compound	space group	system	method	remark	net spin moment [Bohr magnetons per atom]
MnAl	Pm-3m	-1.6% biaxial strain in the (110) plane	rSCAN	-	1.7
Ti3Cu4	I4/mmm	+2% (001) biaxial strain	PBEsol+SOC	-	0.0
MnCoSe2	P-4m2	-	rVV10+SOC	doubtful	0.4
Mn2Al3In	Fmmm	-	AM05	-	0.5
VSe2	R3m	-	r²SCAN	-	0.3
CuMn2InS4	I-42m	-	r²SCAN	-	0.0
WIrTiAl	F-43m	on the lattice of NbIrTiAl	r²SCAN	-	0.5
Nb2VAu9	P-3m1	-	r2SCAN+D3(BJ)-ATM	-	0.7